Simulation summary

Calculations on O vacancy in the vicinity of the a-Al2O3/a-ZrO2 interface (0.9 Å into the amorphous Al2O3 from interface 1) with TASK (remark: one site in one model; a metastable level in HSE06; includes a wider rearrangement of the stack; the same calculation in HSE06 missed its lab check) yield a (+1/0) charge transition level above the a-ZrO2 VBM of 3.53 eV.